Simulation summary

SiH4(ads) → SiH3(ads) + H(ads) on hexagonal MoSi2(10-11) (Si termination); harmonic transition-state theory on optB88-vdW//rev-vdW-DF2 (remark: the same calculation in rev-vdW-DF2 missed its lab check on barriers; the saddle is mainly another motion than the bond's breaking); decadic logarithm of the forward rate coefficient in s⁻¹ at 200 °C 8.6; decadic logarithm of the forward rate coefficient in s⁻¹ at 300 °C 9.1; decadic logarithm of the forward rate coefficient in s⁻¹ at 400 °C 9.5; log10 of the reverse rate coefficient in s⁻¹ per surface site at 300 °C, for unit coverages of the reacting species 3.7; log10 of the reaction probability per gas-surface collision at 300 °C -2.1
water attack on Si(OH)2F-F with Si–F bond rupture in aqueous media, model with 3 extra explicit waters, reacting associatively in pure water; ωB97M-V/SMD//B3LYP-D4 (remark: this method missed its lab check); Gibbs energy of activation at 25 °C taken as the largest increase from the reactants or any preceding minimum 46.8 kJ mol⁻¹; log10 of the Eyring rate constant per bond (s⁻¹) in pure water at 25 °C 4.6
isolated neutral As–Sb diatomic system, pair potential normalized to the Coulomb repulsion of the bare nuclei, lowest electronic state obtained; scalar-relativistic r2SCAN (remark: not checked against measurements); φ(r = 0.7 Å) 0.0237; φ(r = 0.8 Å) 0.0165; φ(r = 0.9 Å) 0.0114; φ(r = 1 Å) 0.00782; φ(r = 1.1 Å) 0.00545; φ(r = 1.2 Å) 0.00384
amorphous In-Ga oxide (In:Ga = 1:1), In atom (neighbours O at 2.07, 2.10, 2.12, 2.22, 2.33 and 2.40 Å; nearest metal Ga at 2.98 Å; 5.49 Å from the defect) at an O vacancy (charge +1; the missing O was bonded to 2 In and 1 Ga; nearest metals In at 2.0 Å, In at 3.0 Å, Ga at 3.1 Å, Ga at 3.2 Å and Ga at 3.3 Å); LAK on r2SCAN geometries (remark: not checked against measurements; a learned potential made the glass; the isotropic part lacks core polarization; this form is never the stable one in HSE06); isotropic hyperfine interaction with the indium-115 nucleus 49.9 MHz; principal hyperfine parameter Aii of ¹¹⁵In (smallest in magnitude) 48.0 MHz; middle eigenvalue of the In-115 hyperfine matrix (ordered by magnitude) 48.5 MHz; ¹¹⁵In A-tensor principal value (largest by absolute value) 53.0 MHz
vapor-phase conversion of Pt(CH2CHCH2)2 and Al(CH3)3 into Pt(CH2CHCH2)(CH3) and Al(CH2CHCH2)(CH3)2 by exchange of ligands; PW6B95-D3(BJ)//ωB97X-D3(BJ) (remark: not checked against measurements); ΔH‡ (298 K, singlet path, vs. separated reactants) 19.4 kJ mol⁻¹
indium arsenide (InAs) [F-43m], Ge solute atom at an As lattice site, coherent TB on (111),, rotation twin, q = -1; r2SCAN (remark: not checked against measurements); dopant segregation energy at the site closest to the fault plane, taken from the side of the polar fault with the lower dopant energy, negative values meaning segregation is favored 0.021 eV; minimum segregation energy over sites near the planar fault, for the side of the polar fault on which the defect has the lower energy, negative if bound to the fault 0.008 eV
dissociation of adsorbed CH into C* and H* on Mo(110); optB88-vdW//rev-vdW-DF2 (remark: not checked against measurements); reaction energy with each species adsorbed separately 0.04 eV
sublimation 1/2 Al2(dmae)2(Me)4(s) → AlC6H16NO(g), molecular crystal, space group Pccn, 4 formula units per primitive cell, hypothetical packing copied from the In analogue; rev-vdW-DF2 (remark: this method missed its lab check on differences between like compounds); ΔE_ZPE (gas minus crystal) -5.7 kJ mol⁻¹
low-density a-InGaZnO4 model with ρ = 5.53 g·cm⁻³, O atom (neighbours Ga at 1.87 Å (which has 3 O), Ga at 1.91 Å (4 O), In at 2.29 Å (6 O), In at 2.46 Å (6 O); 2.96 Å from the defect) at an O vacancy (charge +1; the missing O was bonded to 2 Ga and 2 Zn; nearest metals Zn at 1.8 Å, Ga at 2.1 Å, Ga at 2.4 Å, Zn at 2.6 Å and Ga at 3.1 Å); r2SCAN (remark: not checked against measurements; a learned potential made the glass; this form is never the stable one in HSE06); ¹⁷O Fermi contact term -27.2 MHz; principal ¹⁷O hyperfine coupling constant of smallest magnitude -17.9 MHz; principal ¹⁷O hyperfine coupling constant of intermediate magnitude -18.1 MHz; principal ¹⁷O HFCC (largest in magnitude) -45.6 MHz
reaction Ti(cyclo[CCHCHCHCH])* → Ti* + cyclo[CCHCHCHCH]* on Si-terminated C54-TiSi2(111) precovered with 2.2 Ti(Cp) per nm², 1.82 nm² of surface per periodic cell; harmonic transition-state theory on r2SCAN+rVV10//rev-vdW-DF2 (remark: the same calculation in rev-vdW-DF2 missed its lab check on clean surfaces' barriers; only an estimate, as no saddle converged); decadic logarithm of the forward rate coefficient in s⁻¹ at 200 °C -6.7; decadic logarithm of the forward rate coefficient in s⁻¹ at 300 °C -3.2; decadic logarithm of the forward rate coefficient in s⁻¹ at 400 °C -0.7
N2_ad → 2 N_ad on Rh(111) with a preadsorbed Cl layer of 7.0 atoms nm⁻², 1.01 nm² of surface per periodic cell; harmonic transition-state theory on r2SCAN+rVV10//rev-vdW-DF2 (remark: the same calculation in rev-vdW-DF2 missed its lab check on clean surfaces' barriers; the layer rearranges into a higher form than its reference, and a lower one may exist; the slab's lower magnetic state isn't used); decadic logarithm of the forward rate coefficient in s⁻¹ at 200 °C -25.6; decadic logarithm of the forward rate coefficient in s⁻¹ at 300 °C -19.6; decadic logarithm of the forward rate coefficient in s⁻¹ at 400 °C -15.3; log10 of the reverse rate coefficient in s⁻¹ per surface site at 300 °C, for unit coverages of the reacting species -6.9; log10 of the reactive uptake coefficient at 300 °C, excluding site blocking by the layer -31.8
gas-phase dissociative electron attachment e⁻ + RhCp(PF3) → Rh(PF3)⁻ + Cp; r2SCAN-D4//ωB97X-D3(BJ) (remark: not checked against measurements; a ground state's spin is unsure); minimum energy thermochemically required for the reaction at 0 K 1.47 eV
amorphous SiO2 surface with an OH density of 4.1 nm⁻², Mo(C6H6)2 adsorbed on a full inhibitor layer of (dimethylamino)trimethylsilane (bound by SiMe3(NMe2) + H* → SiC3H9* + C2H7N; 2.8 per nm²), cell footprint 1.45 nm²; HSE06-D3(BJ)//r2SCAN+rVV10 (remark: not checked against measurements; a structure isn't fully relaxed; one patch of a glass that a learned potential made; the slab has a lower form); molecular ΔE_ads (negative for binding) -0.65 eV
antiparallel bilayer of PtSe2 on HfS2 with its upper layer shifted 1/6 of the cell's long diagonal from AbC CbA stacking, sites lettered from the bottom, anions in capitals, strained to a common lattice, AbC AcB is at 1/3; r2SCAN+rVV10 (remark: not checked against measurements); total energy relative to the AbC AcB stacking 47.48 meV per unit cell; vertical separation between the closest atomic planes of neighboring layers 3.443 angstrom; Δφ (electrostatic potential in vacuum, above minus below) 67.4 mV
tetragonal magnesium fluoride, point defect Si_Mg, each chemical potential set to the energy per atom of the pure element; r2SCAN with HSE06 band edges (remark: an unsure finite-size correction; not checked against measurements); formation energy with the Fermi level at midgap 3.10 eV; favored charge state for the Fermi level at the gap center 2 e
the gas-phase reaction Nb(vinyl)Cl4 → NbCl4 + vinyl; PBE0-D3(BJ); reactant Nb-C distance to the leaving group 2.121 angstrom; Wiberg-Mayer bond order to the leaving group (total) 0.92; relaxed force constant (1/compliance constant) of the scissile bond 195 N/m; sum of Bader atomic charges over the leaving ligand in the reactant -0.29 e; vertical electronic dissociation energy (unrelaxed fragments) 292 kJ mol⁻¹
clean W(110) surface, surface W atom (bonded to H and 10 W, and to C of the adsorbate; level with the adsorbate-free surface's top heavy atom; one of 3 alike) beside reacted Pt(MeCp)Me3 (split into C8H13Pt (on W) and CH3 (on W)), surface concentration Γ = 0.88 nm⁻²; r2SCAN+rVV10 (remark: other products may be lower); d_W-H 2.12 angstrom; min. W-W bond distance 2.70 angstrom; longest W-W bond distance 3.17 angstrom; W–C bond length to the adsorbate 2.41 angstrom
tantalum phosphide (TaP) [I41md], free-standing wire, 1.2 nm across and running along [100],, 24 atoms per unit cell, composition Ta12P12, T = 300 K, transport along the wire axis; RPBE on rescaled r2SCAN geometries (remark: not checked against measurements; functionals differ widely on its moments; another spin state competes; the k-mesh may miscount a channel); ballistic conductance Gb 5.86 G₀; area-normalized ballistic conductance 0.394 ×10¹⁵ S/m²; ballistic conductance per area normalized to the bulk value 7.81; conductivity ratio σ/σ_bulk assuming equal, constant relaxation times 3.83; majority-spin ballistic conductance fraction G_maj/(G_maj + G_min) 57 %
aqueous-phase reaction in which peroxyacetic acid oxidizes the Ge-Ge bond of the germanium model cluster Ge(GeH3)2(OH)-GeH3, oxidation in a single elementary step, 1 molar etchant, 3 more waters included explicitly; B3LYP-D4/C-PCM (remark: this method missed its lab check; B3LYP-D4 and ωB97M-V disagree, so the saddle may be misplaced; ωB97M-V's barriers for Ge and SiGe are far above those from measured etch rates); ΔG at 25 °C from the lower to the upper of the two points defining the ωB97M-V barrier 98.3 kJ mol⁻¹
isolated neutral Mg–Os diatomic system, energy: CM frame, scattering: classical, potential: repulsive part, state: lowest found; scalar-relativistic r2SCAN (remark: not checked against measurements); σm at 100 eV 3.76 Å²; σm at 300 eV 2.29 Å²; σm at 1000 eV 1.18 Å²; σm at 3000 eV 0.592 Å²
monoclinic hafnia, point defect F_O, net charge -1, at the O lattice position having 3 Hf atoms 2.04 to 2.14 Å away; r2SCAN (remark: such values missed their lab check); oxygen 1s initial-state core-level shift (CLS) in binding energy with respect to the pristine crystal, for the one atom with the lower value among 2 inequivalent types 2.9 Å from the center of the defect -0.24 eV; O 1s BE(defective) − BE(pristine), initial state only, single atom, higher-valued of 2 kinds of site at 2.9 Å from the defect centre -0.04 eV; initial-state O 1s BE shift vs. pristine bulk (one atom, 3.0 Å from defect center) -0.24 eV; initial-state O 1s BE shift vs. pristine bulk (one atom, 3.3 Å from defect center) -0.06 eV; initial-state O 1s BE shift vs. pristine bulk (one atom, 3.6 Å from defect center) -0.03 eV; initial-state O 1s BE shift vs. pristine bulk (one atom, 5.5 Å from defect center) -0.27 eV
amorphous In-Ga-Zn oxide (In:Ga:Zn = 3:1:2), O atom (bonded to 3 In and 1 Ga at 1.90 to 2.38 Å), defect-free, quenched sample 2; LAK on r2SCAN geometries (remark: such values missed their lab check; a learned potential made the glass; the sign means little, as η is near 1); ¹⁷O NMR quadrupolar coupling parameter C_Q -3.12 MHz
fluorinated wurtzite ZnO(10-10) with 11.9 F/nm², ligand transfer F* + SiCl4 → Cl* + SiFCl3, which hands Cl to a top Zn atom (originally bonded to 4 F and 1 O), simulation cell with a 1.34 nm² cross-section parallel to the surface; rev-vdW-DF2//r2SCAN+rVV10 (remark: r2SCAN+rVV10 missed its lab check on barriers; the surface is metastable, as it has a lower form); Ea from the adsorbed state 0.60 eV; ETS − E_separated reactants 0.23 eV; reverse activation barrier relative to the adsorbed products 1.53 eV; overall barrier height with desorption, max(Ej − Ei) for state j after state i 0.60 eV
purple plague (AuAl2) [Fm-3m], cubic fluorite, shear plane (001), shear direction [100], all other σij = 0; r2SCAN (remark: the structure may change to another form before the highest stress); shear force per unit deformed area at 14.9% shear strain 4.84 GPa; shear force per unit deformed area at 15.8% shear strain 4.83 GPa; shear force per unit deformed area at 17.5% shear strain 5.05 GPa; shear force per unit deformed area at 21% shear strain 5.08 GPa; shear force per unit deformed area at 23.2% shear strain 5.11 GPa; shear force per unit deformed area at 24.5% shear strain 5.15 GPa